Simulation summary

When ScNiSi/β-Ga2O3(001) is calculated with r2SCAN with HSE06 band edges (remark: this method failed its lab check), the electron injection barrier is -0.16 eV and the hole injection barrier is 4.34 eV.

We ran r2SCAN+rVV10 on P3121 Te(10-10) on Ama2 Sr2GeSe4(100) and found that its work per unit area to separate the interface into two free surfaces is 0.40 J m⁻², its d_min (film–substrate) is 3.33 angstrom and its interfacial dipole energy is 0.49 eV.

When CoSi2/AlGaAs2(110) is calculated with r2SCAN with HSE06 band edges (remark: this method failed a lab check: a barrier's change between two contacts on one III–V crystal; this method failed a lab check: a barrier's change between two nitrides or other such compounds on Si or Ge), the electron injection barrier is 0.93 eV and the hole injection barrier is 0.81 eV.

We ran r2SCAN with HSE06 band edges on Dy on BP(001) (remark: this method failed a lab check: a barrier's change between two contacts on one III–V crystal; this method failed a lab check: a barrier's change between two nitrides or other such compounds on Si or Ge; 4f levels left out) and found that its electron injection barrier is 0.55 eV and its hole injection barrier is 1.40 eV.

When MnNi3/c-BN(001) is calculated with DFT-r2SCAN, the interfacial energy γ is 4.34 J m⁻².

We ran DFT-r2SCAN on amorphous ZrO2 with a crystalline WZrC2 overlayer, with 7 interfacial O atoms per nm² (remark: a learned potential made the glass; this method failed its lab check) and found that its effective work function of the metal on the dielectric is 3.974 eV.

When the BaTiO3/BiGaO3 heterojunction on a (001) BiGaO3 substrate is calculated with a dielectric-dependent hybrid with spin–orbit coupling (remark: this method failed a lab check: barrier for electrons), the barrier height for electrons going from BaTiO3 to BiGaO3 is 0.939 eV.

We ran r2SCAN+rVV10 with HSE06 band edges on P21/c La2Si2O7(001) on P-3m1 La2O3(0001) and found that its barrier height for holes going from La2Si2O7 to La2O3 is -0.80 eV and its barrier height for electrons going from La2O3 to La2Si2O7 is 0.87 eV.

When Mo3Si/Si(111), with segregated Hf is calculated with r2SCAN with HSE06 band edges (remark: this method failed its lab check), the electron injection barrier is 0.07 eV and the hole injection barrier is 1.05 eV.

We ran r2SCAN+rVV10 with HSE06 band edges on a SnS/MoTe2 heterobilayer and found that its barrier height for electrons going from MoTe2 to SnS is 0.741 eV.

We ran r2SCAN with HSE06 band edges on Co/CdS(000-1) (remark: this method failed a lab check: a barrier's change between two contacts on one III–V crystal; this method failed a lab check: a barrier's change between two nitrides or other such compounds on Si or Ge) and found that its electron injection barrier is 0.38 eV and its hole injection barrier is 1.78 eV.

We ran r2SCAN+rVV10 on the CuPd(110)–WC-terminated ζ-Fe2N-structured W2C(110) interface and found that its reversible work per unit area to separate the interface into two free surfaces is 3.94 J m⁻², its work of adhesion W_ad (at most 2γ_metal) is 3.90 J m⁻², its Young contact angle θ_Y is 0 deg and its vertical distance across the interface is 1.47 angstrom.

When the Mo(100)/PtGeSe(010) contact is calculated with r2SCAN+rVV10 with HSE06 band edges (remark: this method failed a lab check: a barrier's change between two metals on one substrate), the electron injection barrier is 0.23 eV and the hole injection barrier is 0.67 eV.

When an As2S3(010)/XeF4(10-2) stack is calculated with r2SCAN+rVV10 with HSE06 band edges, the barrier height for holes going from As2S3 to XeF4 is 3.52 eV and the barrier height for electrons going from XeF4 to As2S3 is 1.58 eV.

When a Mo0.25W0.75S2/MoSeS heterobilayer is calculated with HSE06 with r2SCAN's spin-orbit shift, the theoretical band gap E_g of MoSeS is 1.938 eV and the theoretical band gap E_g of Mo0.25W0.75S2 is 2.048 eV.

When a GeH/MoSSe heterobilayer is calculated with r2SCAN+rVV10 with HSE06 band edges (remark: this method failed a lab check: barrier for holes), the barrier height for holes going from MoSSe to GeH is -0.474 eV.